Computed values

We ran GGA-PBEsol on trigonal ordered HfMo0.5W0.5Fe4 (space group P3m1) (remark: doubtful) and found that its net magnetization is 0.2 Bohr magnetons per atom.